{"formula": "interstitial H at the coincidence interface of Pnma NiSi(010) with Ta-terminated WC-type TaN(0001)", "case": "ground-state solute site, one solute per 1.42 nm² of interface, lattice-matched at 5:19 surface cells with a 7.4° twist, TaN strained by 3.5% and -3%", "xc": "DFT-r2SCAN", "remark": "an idealized interface, with no sites tried inside the TaN", "shortest H-Ta distance from the solute [Å]": 1.90, "shortest H-Ni distance from the solute [Å]": 2.43, "shortest H-Si distance from the solute [Å]": 2.43, "Bader charge of the H solute [e]": -0.61, "Voronoi volume of the H solute [Å³]": 10.2}